{"formula": "(001)-oriented BaAcSiO3N surface", "sg": "P2_1/c, no. 14", "xc": "r²SCAN", "E_surf [J/m²]": 1.0}